Calculated properties

According to DFT-r2SCAN, an ordered alloy with B substituting for 1 of 4 Al atoms in AlN (space group P6<sub>3</sub>mc, hexagonal) (wurtzite-type Al<sub>3</sub>BN<sub>4</sub>, charge-neutral Cm cell, B ordered in full (0001) layers, (10-10)[-12-10] shear with the remaining stresses relaxed to zero) (remark: the cell distorts with no load, and only one orientation of that was followed; B has broken a bond, so the cell is no longer wurtzite; on a coarse k-mesh that may miss the band edges) has an E<sub>g</sub> at the highest stress reached in r2SCAN (highest filled to lowest empty state, 0 if the impurity supplies carriers) of 1.86 eV.
According to DD-PBE0 + transition-state theory with r2SCAN prefactors, oxygen vacancy (V_O) in amorphous indium gallium zinc oxide with In:Ga:Zn = 2:1:1 (N = 171 atoms, sample 2) (remark: a learned potential made the glass; not checked against measurements; corrected for the glass's own relaxation) has a log D (base 10, D in cm²/s) for the +2 charge state at 100 °C of -17.3, a log D (base 10, D in cm²/s) for the +2 charge state at 200 °C of -13.7 and a log D (base 10, D in cm²/s) for the +2 charge state at 300 °C of -11.4.
At the r2SCAN+rVV10 level, EtOH adsorbed on α-cristobalite SiO2(101) with 4.9 Cl per nm² (undissociated, 0.61 molecules/nm²) shows a closest-contact distance between adsorbate O and surface Si atoms not bonded to each other of 3.05 Å.
At the transition-state theory on r2SCAN+rVV10 level, the reaction Al-N + NH3 → Al-NH2 + H-N of one molecule with one Al-N bond in non-crystalline Al<sub>3</sub>O<sub>3</sub>N (reaction at Al having 1 Al–O and 3 Al–N bonds, cleaving a representative 1.91 Å bond to N that is 4-fold coordinated by Al at 87°, 113° and 114° to the cleaved bond) (remark: not checked against measurements; a learned potential made the glass; other bonds change too; includes the molecule's move from another atom, where it may react more easily; the attacked bond doesn't fully break; no tunnelling or back reaction) shows a pre-exponential factor including the ZPE term at 25 °C (log10 of the value in s⁻¹) of 14.7, a pre-exponential factor including the ZPE term at 400 °C (log10 of the value in s⁻¹) of 13.8 and a pre-exponential factor including the ZPE term at 900 °C (log10 of the value in s⁻¹) of 13.6.
According to r2SCAN+rVV10, ZrCp(NMe2)3 adsorbed on GaN(0001), with OH on three in four of the top Ga atoms and H2O on the rest (undissociated, 0.95 molecules/nm²) (remark: the slab has an unscreened polarization field; the surface is metastable, as it has a lower form) has an adsorption-induced deformation energy of the surface of 0.10 eV, an adsorbate distortion energy of 0.11 eV, an interaction energy between the deformed adsorbate and the deformed surface of -1.04 eV and an adsorption energy contribution from nonlocal vdW correlation of -0.67 eV.
At the r2SCAN with HSE06 band edges level, a phosphorus-for-nitrogen substitution in Al<sub>7</sub>BN<sub>8</sub> (space group Cm, monoclinic) (ordered alloy structure, 2a position with a local environment of 1 B and 3 Al, site–neighbour distances averaging 1.83 Å) (remark: a further charge may be stable) shows a q<sub>max</sub> (stable charge states) of 6 e and a q<sub>min</sub> (lowest stable charge state) of 0.00 e.
At the r2SCAN+rVV10//rev-vdW-DF2 level, the dissociation of Al(acac)* into Al* and acac* on Rh(100) (acac: acetylacetonate) (remark: this method puts whole depositions too far uphill) shows a reaction energy at infinite separation of the adsorbed species of 0.62 eV.
According to ωB97M-V/C-PCM//B3LYP-D4 with no outer waters and a literature proton hydration energy, [Ca(C<sub>4</sub>H<sub>5</sub>O<sub>6</sub>)(H<sub>2</sub>O)<sub>7</sub>]⁺(aq) ⇌ [Ca(C<sub>4</sub>H<sub>4</sub>O<sub>6</sub>)(H<sub>2</sub>O)<sub>5</sub>](aq) + 2 H<sub>2</sub>O + H⁺(aq) (ligand, in any protonation state: L-tartrate) (remark: the same calculation in ωB97M-V/SMD missed its lab check) has a pK_a at 25 °C of 0.2.
At the r2SCAN-D4/SMD//B3LYP-D4 level, the breaking of the silicon–oxygen bond of Si(OSiH<sub>3</sub>)<sub>3</sub>-OSiH<sub>3</sub>, a cluster mimicking SiO<sub>2</sub>, by the F⁻ anion with the NH<sub>4</sub>⁺ cation in water (associative mechanism, 3 additional explicit waters, preformed etchant complex at 1 mol/L) (remark: this method missed its lab check) shows a Δ‡G at 25 °C (greatest increase from the reactants or any preceding local minimum) of 75.1 kJ/mol and a base-10 logarithm of the per-bond Eyring rate in s⁻¹ at 25 °C and a pre-associated etchant concentration of 1 mol L⁻¹ of -0.4.
At the RPBE level, an ordered alloy with Si substituting for 1 of 16 Ru atoms in Ru (space group P6<sub>3</sub>/mmc, hexagonal) (electrically neutral P-6m2 cell of Ru<sub>15</sub>Si, tensile test along [0001], fully relaxed apart from the imposed strain) shows a true stress at 1% elongation of 4.46 GPa, a true stress at 2.5% elongation of 10.7 GPa, a true stress at 5% elongation of 19.6 GPa, a true stress at 7.5% elongation of 26.8 GPa, a true stress at 8.8% elongation of 29.6 GPa and a true stress at 10% elongation of 31.8 GPa.
According to ωB97M-V//r2SCAN+rVV10, the reaction Sn(CF3COO)2* + 2 F* → Sn vacancy + SnF2(CF3COO)2(g) at a top Sn atom (originally bonded to 6 F) on SnF<sub>4</sub>(001) surface (surface unit cell of 1.65 nm²) (remark: not checked against measurements; a state may be metastable) has a ΔE<sub>des</sub> of the etch product of 3.47 eV.
According to DFT-r2SCAN, V_O with added H near the a-HfO<sub>2</sub>/a-SiO<sub>2</sub> interface (in the amorphous SiO<sub>2</sub>, 5.5 Å away from interface 1) (remark: one site in one model; not checked against measurements) has a detachment energy of hydrogen as a free atom, with the charge state staying at +1 of 3.87 eV, a detachment energy of hydrogen as a free atom, with the charge state staying at 0 of 0.42 eV, a dissociation energy for release of a free H atom, E<sub>F</sub> = E<sub>VBM</sub> of a-HfO<sub>2</sub> of 2.73 eV and a binding energy of H relative to a free H atom (positive if bound), Fermi level at midgap of amorphous HfO<sub>2</sub> of 1.76 eV.
According to DFT-r2SCAN, an added Y atom in a-TiB<sub>2</sub> (atom relaxed after insertion at the largest voids, unweighted mean over sites) (remark: this method missed its lab check; a learned potential made the glass; the glass settled further at some sites; single hops understate the barrier to diffusion) has a single-hop diffusion barrier, easiest hop of 4.15 eV and an E<sub>sol</sub> at the TS of the minimum-barrier hop (vs. bulk Y) of 2.72 eV.
At the HSE06 on r2SCAN geometries level, an O atom (bonded to 3 In and 1 Ga; 3.05 Å from the defect) at an O vacancy holding two H (charge 0; as two H on metals; the missing O was bonded to 3 In and 1 Zn; nearest metals In at 2.0 Å, Zn at 2.1 Å, In at 2.2 Å, In at 2.3 Å and Zn at 3.6 Å) in amorphous oxide with a metal composition of In:Ga:Zn = 2:1:2 (remark: such values missed their lab check; a learned potential made the glass) shows a ¹⁷O NMR quadrupolar coupling parameter C_Q of -4.14 MHz.
According to DFT-HSE06, a hydrogen interstitial adjacent to a hydrogen interstitial in cubic Y<sub>2</sub>O<sub>3</sub> (charge -1, spin 1/2, about C3 symmetry, nucleus: O with 4 Y at 2.25 to 2.31 Å and 1 H at 2.53 Å, 2.53 Å from the atom with the most spin, mean of 3 alike) (remark: this charge is never the stable one) has an isotropic ¹⁷O HFCC of -12.2 MHz, a ¹⁷O dipolar hyperfine coupling T (A∥ = a<sub>iso</sub> + 2T) of -7.64 MHz, an oxygen-17 quadrupole coupling constant (QCC) of -0.92 MHz, an electric field gradient asymmetry parameter of 0.49, a Voronoi spin population of the atom of 0.042 electrons and an integrated s spin density inside the atomic PAW sphere of 0.002 electrons.
According to r2SCAN ΔSCF on r2SCAN+rVV10 geometries, a Si atom (bonded to N and 3 C) of intact adsorbed SiMe3(NMe2) on uncovered (111) face of platinum (coverage = 0.94/nm2) (remark: its lab check passed, but had no case like this) has a Si 2p3/2 BE (vs. E<sub>F</sub>, one-point calibration to experiment) of 100.58 eV.
According to HSE06 on r2SCAN geometries, an O atom (bonded to 1 In and 2 Ga at 1.83 to 2.19 Å) in amorphous oxide with a metal composition of In:Ga:Zn = 2:3:1 (non-defective cell, melt-quench realization 8) (remark: such values missed their lab check; a learned potential made the glass) has a ¹⁷O NMR quadrupolar coupling parameter C_Q of 5.43 MHz.
At the DFT-HSE06 level, a nitrogen-for-oxygen substitution adjacent to a titanium-for-hafnium substitution in monoclinic HfO<sub>2</sub> (charge 0, spin 1/2, on the O site with 3 Hf at a mean 2.08 Å, about C1 symmetry, nucleus: Ti with 6 O at 1.87 to 2.29 Å and 1 N at 1.95 Å, part of the defect, 1.95 Å from the atom with the most spin) (remark: transition-metal guests' couplings missed their lab check; this charge is never the stable one) shows a smallest-magnitude principal value of the ⁴⁷Ti hyperfine tensor of 3.58 MHz, a ⁴⁷Ti hyperfine matrix eigenvalue with the second-largest absolute value of 4.43 MHz, a ⁴⁷Ti principal hyperfine coupling constant (largest in magnitude) of 5.06 MHz and a core-polarization (CP) term of the ⁴⁷Ti contact hyperfine interaction of -2.04 MHz.
At the RPBE on r2SCAN geometries level, an indium-for-nitrogen substitution in ZrN (space group Fm-3m, cubic) (chemical-potential range limited by precipitation of the pure elements or by vacancies forming spontaneously, without other compounds as competing phases) (remark: not checked against measurements) shows a heat of solution of bulk indium at the Zr-rich limit of 6.98 eV and a heat of solution of bulk indium at the N-rich limit of 8.95 eV.
According to r2SCAN ΔSCF on r2SCAN+rVV10 geometries, a Ti atom (in C6H18N3Ti; bonded to 3 N, and to P of the surface) of the adsorbed product of the step Ti(NMe2)4 → Ti(NMe2)3* + NMe2* on clean InP(110) (coverage = 0.68/nm2) (remark: not checked against measurements; the product may have lower forms; less sure, as electrons probably drifted into a level that the hole pulls down; less sure for a transition metal in a compound) has a core-level Ti 2p3/2 binding-energy shift (relative to Ti bonded to 4 N in gaseous Ti(NMe2)4) of 0.23 eV and a final-state (screening) part of the Ti 2p3/2 shift (relative to Ti bonded to 4 N in gaseous Ti(NMe2)4) of -1.98 eV.
At the r2SCAN ΔSCF level, a Zn atom (neighbours O at 1.94, 1.95 and 1.95 Å; H at 1.65 Å; nearest metal Zn at 2.85 Å; 1.65 Å from the defect) at an O vacancy holding two H (charge 0; as two H on metals; the missing O was bonded to 2 In and 2 Zn; nearest metals Zn at 2.1 Å, Zn at 2.1 Å, In at 2.2 Å, In at 2.8 Å and Zn at 3.2 Å) in amorphous In-Zn oxide (In:Zn = 1:5) (remark: not checked against measurements; a learned potential made the glass) shows a Zn 2p XPS binding energy shift vs. the mean over Zn atoms in the defect-free film of -0.08 eV.
According to r2SCAN molecular dynamics, one impact of a neutral 25 eV H atom on initially bare Si(100), with buckled dimers (p(2×2)), after adding 13.5 F per nm² (incident along the normal, on a line that passes 0.72 Å from F 1.0 Å above the top and 1.81 Å from Si 0.2 Å below the top, slab at 0 K) (remark: one trajectory, not a mean) has a shortest distance reached between the projectile and any fluorine atom of 0.77 Å, a shortest distance reached between the projectile and any hydrogen atom of 0.63 Å, a shortest distance reached between the projectile and any silicon atom of 0.78 Å, a largest recoil energy imparted to any one silicon atom of the target of 1.39 eV and a largest recoil energy imparted to any one fluorine atom of the target of 0.08 eV.
At the LC-ωPBE-D3(BJ)/SMD//B3LYP-D4 level, Ga-O bond scission in Ga(OH)<sub>2</sub>(H<sub>2</sub>O)-OSi(OH)<sub>3</sub> (Ga silicate cluster model) by H<sub>2</sub>O<sub>2</sub> in water without O-O bond cleavage (3 additional explicit H₂O, etchant at 1 mol L⁻¹, path starting with binding of the new group at the metal center) (remark: this method missed its lab check; the metal has fewer neighbors than in many solids, so may react far more easily than its film; the metal may hold too few waters; ωB97M-V's barriers on metals are below measured ones; forms with a further bridge, which can be much lower, were left out) shows a Δ‡G at 25 °C (greatest increase from the reactants or any preceding local minimum) of 52.7 kJ/mol and a log10 of the pseudo-first-order Eyring rate constant per bond in s⁻¹ at 25 °C and 1 mol/L etchant of 3.6.
According to ωB97M-V/SMD//B3LYP-D4, the second intermediate in the aqueous cleavage of the Ta-N bond of TaO(OH)2-NHTaO(OH)2 (a cluster model of the oxidised surface of a nitride of Ta) by HF2⁻ (3 further explicit waters, etchant at 1 mol/L, a path on which the metal first binds the new group; at this point: with the bond whole and a new group other than water on the metal) has a WBI(Ta–N_leaving) of 0.47, an IAO charge on the central Ta atom of 2.04 e and an intrinsic atomic orbital (IAO) charge of the departing nitrogen of -0.97 e.
According to optB86b-vdW on r2SCAN geometries, interstitial Na in Ti2AlN (space group P63/mmc) (remark: not checked against measurements) has an E<sub>sol</sub>(Na) vs. bulk Na of 4.76 eV.
At the optB88-vdW on rev-vdW-DF2 geometries level, an ordered monolayer of the thiol C18H38S (R-SH → RS* + H*, R = octadecyl, H* on a surface anion) on bare tetragonal SrTiO3(001), TiO2-ended (remark: not checked against measurements; a small difference, which magnifies errors; at one density or more, protons moved, so the layer isn't quite the equation's product) shows a ΔE<sub>rxn</sub> per additional molecule for a coverage change from 3.30 to 4.95 nm⁻² (exothermic if negative) of -3.3 eV.
According to HSE06 on r2SCAN geometries, an O atom (bonded to 2 Ga and 2 Zn; 3.20 Å from the defect) at an O vacancy holding two H (charge +2; as one H on metal and a hydroxyl; the missing O was bonded to 2 Ga and 1 Zn; nearest metals Ga at 1.7 Å, Ga at 1.9 Å, Zn at 2.3 Å, Zn at 2.7 Å and Ga at 3.4 Å) in amorphous GaZnO_x (Ga/Zn = 1/1) (remark: such values missed their lab check; a learned potential made the glass) has a ¹⁷O NMR quadrupolar coupling parameter C_Q of -2.63 MHz.
At the DFT-HSE06 level, a beryllium-vacancy complex in C (space group Fd-3m, cubic) (spin magnetic moments of 1 and 2 μB in charge states -1 and -2, respectively) (remark: such values missed their lab check) shows a Franck–Condon shift d<sub>FC</sub> in charge state -1, from the geometry of charge state -2 of 0.08 eV, a Huang–Rhys S of the final charge state -1 after a vertical transition at the geometry of charge state -2 of 1.5, an effective phonon energy at charge -1, -1/-2 configuration coordinate of 55 meV, a Franck–Condon shift d<sub>FC</sub> in charge state -2, from the geometry of charge state -1 of 0.13 eV, a Huang–Rhys S of the final charge state -2 after a vertical transition at the geometry of charge state -1 of 2.1 and an effective phonon energy at charge -2, -1/-2 configuration coordinate of 64 meV.
According to r2SCAN with HSE06 band edges, a gold-for-lead substitution in antiferroelectric PbZrO<sub>3</sub> (4h position coordinated to 8 O (mean distance 2.73 Å), μ<sub>i</sub> referenced to the elemental phases) (remark: not checked against measurements) has a formation energy for E<sub>F</sub> in the middle of the band gap of 3.03 eV and an energetically most favorable charge state, Fermi level halfway between VBM and CBM of -1 e.
At the HSE06 at r2SCAN's lattice level, Cl on C's site in 4H-SiC (space group P63mc) (4H polytype, charge +2, Cs symmetry) shows an interatomic distance d_Cl–Si from the defect Cl, averaged over 3 adjacent Si atoms of 2.266 Å.
According to HSE06 on r2SCAN+rVV10 geometries, the polar Pca2₁ phase of HfO<sub>2</sub> with 6.25 cat.% Er and compensating vacancies on 1.56% of O sites (ε = -2% (biaxial), (001) film, Hf<sub>30</sub>Er<sub>2</sub>O<sub>63</sub> SQS supercell, uniform P reversal along the tetragonal-mediated path) (remark: 4f levels left out) has a theoretical band gap E<sub>g</sub> (at the transition state) of 5.45 eV.
According to r2SCAN-D4//ωB97X-D3(BJ), the gas-phase protolysis Ru(acac)2(CO)2 + N2H4 → Ru(NH2NH)(acac)(CO)2 + Hacac (Hacac: acetylacetone (enol), acac: acetylacetonate) (remark: the same calculation in ωB97M-V missed its lab check on transition metals' reaction enthalpies) has a molar reaction enthalpy Δ<sub>r</sub>H at T = 298 K of 58.6 kJ/mol.